* LiAlH4 [P21212], (010) surface: r2SCAN ionization energy 6.06 eV
* Bi2CrS4 [P21/m, No. 11]: r2SCAN+rVV10 (remark: the magnetic order is undecided) magnetic moment 0.09 μB per atom
* MnPdGa4 [I4/mmm, No. 139], double counting: fixed, bands: pbesol, kelvin: 600: PBEsol+DMFT at 600 K with a fixed double counting magnetic ions' share of the states at the poorer edge of the gap by DMFT, taken as 0 if there is no gap or a wide band sets it 0.00 %
* Ga2ZrO3 [P21/c, No. 14]: PET-MAD, harmonic, on a structure that the potential relaxed and DFT didn't lowest optical phonon at Γ (negative if imaginary) by a learned potential -9 cm⁻¹, highest phonon at Γ without the LO shift by a learned potential 799 cm⁻¹, lowest phonon among the waves that double the cell (negative if imaginary) by a learned potential -32 cm⁻¹, most imaginary phonon (negative, or 0 if there is none) by a learned potential -32 cm⁻¹, top of the phonon spectrum by a learned potential 799 cm⁻¹
* Ti4CoIr [P4/mmm, No. 123]: r2SCAN density 8.17 g/cm³, energy above competing phases 85 meV/atom, cohesive energy 5.56 eV/atom, states at Fermi level 0.74 per eV per atom
* Ba4BiFe5O13 [P63mc]: r2SCAN volume 15.1 Å³ per atom
* Fe4CoB3 [Cmcm], (151) surface: r2SCAN work function 4.75 eV
* SbSe3 [P21, No. 4]: the learned potential PET-MAD, at its own relaxed structure and not DFT's volume in a learned potential, at its own relaxed structure 31.42 Å³ per atom, formation energy in a learned potential, at its own relaxed structures -0.122 eV per atom, energy above rivals in a learned potential, at its own relaxed structures 55 meV per atom